Q: What does DD-PBE0 give for O_i in low-density a-InGaZnO4 (ρ = 5.24 g/cm³) (at a site where it rests at charge 0 as a peroxide ion, with O bonded to Ga at 1.99 Å, In at 2.21 Å, and O bonded to Zn at 2.07 Å, In at 2.25 Å, Zn at 2.29 Å, Fermi level at the conduction band minimum, against ½O2) (remark: a learned potential made the glass; not checked against measurements, and a related check on crystals missed; one site in one model; includes a lasting rearrangement of the glass)?
A: The defect formation energy, q = -2 is -2.50 eV.